| Crystal | Space group | System | Theory | Result |
|---|---|---|---|---|
| tungstenite (WS$_{2}$) | P6$_{3}$/mmc, No. 194 | P replacing S | the study of a defect (r²SCAN+rVV10, against HSE06's band edges) | defect's formation energy in mid-gap, under the growth that favours it 0.49 eV |
| CaSc$_{2}$Se$_{4}$ | Fd-3m, No. 227 | H at an interstitial site | the study of a defect (r²SCAN+rVV10, against HSE06's band edges) | defect's formation energy in mid-gap, under the growth that favours it 1.14 eV; formation energy of interstitial H⁺ at the valence-band top -0.17 eV |
| InTa7O19 | P-6c2 | interstitial S | the study of a defect (r²SCAN, against HSE06's band edges) | defect's formation energy in mid-gap, under the growth that favours it -1.54 eV; interstitial's formation energy in mid-gap, from its element -1.54 eV |
| Y3Ga5O12 | Ia-3d | interstitial Se | the study of a defect (r²SCAN, against HSE06's band edges) | defect's formation energy in mid-gap, under the growth that favours it 6.14 eV; interstitial's formation energy in mid-gap, from its element 6.14 eV |
| Ag$_{2}$ZnGeTe$_{4}$ | I-4, No. 82 | In replacing Ge | the study of a defect (r²SCAN+rVV10, against HSE06's band edges) | defect's formation energy in mid-gap, under the growth that favours it 0.33 eV |
| GaAl3O6 | R-3 | interstitial As | the study of a defect (r²SCAN, against HSE06's band edges) | defect's formation energy in mid-gap, under the growth that favours it 7.87 eV; interstitial's formation energy in mid-gap, from its element 7.87 eV |
| chalcopyrite ZnSiAs$_{2}$ | - | antisite Si on the Zn sublattice | the study of a defect (r²SCAN, against HSE06's band edges) | defect's formation energy in mid-gap, under the growth that favours it 1.66 eV |
| CaTi2O5 | Pmmn | Pb on Ca's site | the study of a defect (r²SCAN, against HSE06's band edges) | defect's formation energy in mid-gap, under the growth that favours it 0.24 eV |
| MgHgSeS | R3m, No. 160 | Cl at an interstitial site | the study of a defect (r²SCAN+rVV10, against HSE06's band edges) | defect's formation energy in mid-gap, under the growth that favours it 1.74 eV; interstitial's formation energy in mid-gap, from its element 0.08 eV |
| Sb$_{2}$AsS$_{2}$ | C2/m, No. 12 | Ag at an interstitial site | the study of a defect (r²SCAN+rVV10, against HSE06's band edges) | defect's formation energy in mid-gap, under the growth that favours it 1.09 eV; interstitial's formation energy in mid-gap, from its element 1.09 eV |
| BaCaSi | Pnma | interstitial Ag | the study of a defect (r²SCAN, against HSE06's band edges) | defect's formation energy in mid-gap, under the growth that favours it 0.89 eV |
| GeNb$_{2}$O$_{6}$ | C2/c, No. 15 | N replacing O | the study of a defect (r²SCAN, against HSE06's band edges) | defect's formation energy in mid-gap, under the growth that favours it 1.97 eV |
| monoclinic HfO$_{2}$ | P2$_{1}$/c, No. 14 | H at an interstitial site | the study of a defect (r²SCAN, against HSE06's band edges) | defect's formation energy in mid-gap, under the growth that favours it 1.10 eV |
| wurtzite InSb | - | Ni at an interstitial site | the study of a defect (r²SCAN+rVV10, against HSE06's band edges) | defect's formation energy in mid-gap, under the growth that favours it 1.78 eV; interstitial's formation energy in mid-gap, from its element 1.44 eV |
| ZnO | F-43m, No. 216 | Ag replacing Zn | the study of a defect (r²SCAN, against HSE06's band edges) | defect's formation energy in mid-gap, under the growth that favours it 2.06 eV |
| Cu2O | Pn-3m | Si on O's site | the study of a defect (r²SCAN, against HSE06's band edges) | defect's formation energy in mid-gap, under the growth that favours it 7.87 eV |
| alpha-TeO2 | P41212 | Sb on Te's site | the study of a defect (r²SCAN, against HSE06's band edges, with one trapped carrier's self-interaction removed) | defect's formation energy in mid-gap, under the growth that favours it 0.54 eV |
| orthorhombic AgInS$_{2}$ | - | Zn at an interstitial site | the study of a defect (r²SCAN, against HSE06's band edges) | defect's formation energy in mid-gap, under the growth that favours it 1.36 eV; interstitial's formation energy in mid-gap, from its element 0.08 eV |
| ScSbS3 | Pnma | Sb on Sc's site | the study of a defect (r²SCAN+rVV10, against HSE06's band edges) | defect's formation energy in mid-gap, under the growth that favours it 0.24 eV |
| X2-Y2SiO5 | C2/c | interstitial Ag | the study of a defect (r²SCAN, against HSE06's band edges) | defect's formation energy in mid-gap, under the growth that favours it 2.85 eV; mid-gap cost of interstitial Ag from its element 2.85 eV |
| 8-MnP4 | C2/c | Nb on Mn's site | the study of a defect (r²SCAN, against HSE06's band edges) | defect's formation energy in mid-gap, under the growth that favours it 2.02 eV; defect's formation energy in mid-gap on its cheapest site, under the growth that favours it 2.02 eV |
| BiIn$_{3}$S$_{4}$ | Cc, No. 9 | Ag at an interstitial site | the study of a defect (r²SCAN+rVV10, against HSE06's band edges) | defect's formation energy in mid-gap, under the growth that favours it 0.27 eV; interstitial's formation energy in mid-gap, from its element 0.22 eV |
| pyrochlore La$_{2}$Hf$_{2}$O$_{7}$ | Fd-3m, No. 227 | Ag at an interstitial site | the study of a defect (r²SCAN, against HSE06's band edges) | defect's formation energy in mid-gap, under the growth that favours it 3.64 eV; interstitial's formation energy in mid-gap, from its element 3.64 eV |
| zincblende CdS | F-43m, No. 216 | Al at an interstitial site | the study of a defect (r²SCAN, against HSE06's band edges) | defect's formation energy in mid-gap, under the growth that favours it 0.55 eV; interstitial's formation energy in mid-gap, from its element -0.29 eV |